When C substituting for O in glassy aluminum-oxygen (40 at.% Al and 60 at.% O) (mean over sites, Fermi level at the valence band's top, against graphite and O2 molecules) is calculated with DFT (r2SCAN) (remark: the same calculation in HSE06 failed its lab check; a learned potential made the glass), the formation energy of the defect with charge +2 is 5.25 eV, the formation energy of the defect with charge +1 is 7.05 eV, the formation energy of the defect with charge 0 is 9.05 eV, the formation energy of the defect with charge -1 is 11.15 eV and the formation energy of the defect with charge -2 is 14.69 eV.
When interstitial H in glassy zirconium-aluminum-oxygen (18.2 at.% Zr, 18.2 at.% Al and 63.6 at.% O) (mean over sites, Fermi level at the valence band's top, against H2 molecules) is calculated with DFT (r2SCAN) (remark: the same calculation in HSE06 failed its lab check; a learned potential made the glass), the formation energy of the defect with charge +1 is -2.29 eV, the formation energy of the defect with charge 0 is 1.39 eV and the formation energy of the defect with charge -1 is 3.47 eV.
When Cu substituting for Zr in glassy zirconium-oxygen (33.3 at.% Zr and 66.7 at.% O) (mean over sites, Fermi level at the valence band's top, against fcc Cu and ω-Zr) is calculated with DFT (r2SCAN) (remark: the same calculation in HSE06 failed its lab check; a learned potential made the glass), the formation energy of the defect with charge 0 is 11.09 eV, the formation energy of the defect with charge -1 is 11.47 eV, the formation energy of the defect with charge -2 is 12.66 eV and the formation energy of the defect with charge -3 is 15.33 eV.
When interstitial Li in glassy aluminum-silicon-oxygen (25 at.% Al, 12.5 at.% Si and 62.5 at.% O) (mean over sites, Fermi level at the valence band's top, against bcc Li) is calculated with DFT (r2SCAN) (remark: the same calculation in HSE06 failed its lab check; a learned potential made the glass), the formation energy of the defect with charge +1 is -4.47 eV and the formation energy of the defect with charge 0 is 0.04 eV.